Computed values

H2(ads) → 2 H(ads) on Si-terminated tetragonal MoSi2(112), Cl precoverage 8.1 nm⁻², lateral cell area: 1.24 nm² by rev-vdW-DF2 (remark: the layer has a lower arrangement that the search missed; the surface itself rearranges; counts from the reactant's rearranged layer; may include a further rebuilding of the surface; DFT didn't follow the whole path) → hydrogen–hydrogen distance in the transition structure (bond being broken) 0.77 angstrom, modulus of the imaginary harmonic frequency of the transition structure on a rigid slab 365 cm-1, net Bader charge of the adsorbate at the transition state -0.01 e, zero-point energy contribution to the forward activation barrier 0.05 eV